Sr4ZnHg3O8 (R-3m) by MACE-MPA-0+D3(BJ) (machine-learned potential) => enthalpy of formation -1.94 eV atom⁻¹
rhombohedral YSc2AlN4 (#166), neutral Sc on the Y site, 32-atom cell, from the pure elements by r²SCAN+rVV10 => formation energy E_f -0.80 eV
orthorhombic TiAu2Zn2(010) surface (#63), 8.6 Å film by DFT-r2SCAN => density of electronic states g(E) within roughly 0.2 eV on either side of the Fermi level 0.641 states/eV per atom
monoclinic Y2ZnSn(100) surface (#11), 11.2 Å film by DFT (LDA) => theoretical energy gap 0.00 eV
ZnVO3 (P-1), (001) surface, 10.0 Å film by r²SCAN+rVV10 => net spin moment 0.20 μB per atom
YbHg2, (11-20)-oriented slab, about 10 Å thick, with Ag for the outermost Hg by TASK (remark: doubtful) => density of electronic states g(E) within roughly 0.2 eV on either side of the Fermi level 0.371 states/eV per atom
tetragonal Cu2InAlSe4 (#121), substitutional Tl on the In site, 1 in 4 by r²SCAN50 => theoretical maximum gap around the Fermi energy 3.173 eV, theoretical occupied-unoccupied gap 3.173 eV
CaCu2Al2 (I4/mmm) by DFT-r2SCAN => lattice parameter a 4.175 Å, lattice parameter c 20.43 Å
hexagonal CoNiAl6 (#187) by DFT (LDA) => density of electronic states g(E) within roughly 0.4 eV on either side of the Fermi level 0.337 states/eV per atom
InGa3Te2S2 (Pm) by rev-vdW-DF2 => bulk modulus 26 GPa
orthorhombic HfCoGe(100) surface (#62), 6.4 Å film by DFT-PBEsol => density of electronic states g(E) within roughly 0.2 eV on either side of the Fermi level 0.736 states/eV per atom
orthorhombic Sn2Se3Te (#31) by rVV10 (remark: doubtful: it relaxed to a cell whose proportions differ from the given one's by over 8%) => enthalpy of formation -0.24 eV atom⁻¹